DFT results

alpha-aluminum(III) oxide [R-3c, rhombohedral], point defect Rh(i), net spin 0 μB at charge -1 and 1 μB at charge -2; HSE06 + one-dimensional multiphonon theory (remark: the same atoms are lower as another defect; from an extrapolated curve; such values missed their lab check badly, and real capture can be far faster); direct MPE electron capture cross section at 300 K (initial charge -1): 7.5e-19 cm²; direct MPE electron capture cross section at 150 K (initial charge -1): 2.5e-21 cm²; direct MPE electron capture cross section at 450 K (initial charge -1): 1e-17 cm²; electron capture coefficient C_n at 300 K by direct multiphonon capture, initial charge state -1: 1.4e-11 cm³/s; E_σ for electron capture near 300 K, initial charge state q = -1: 0.19 eV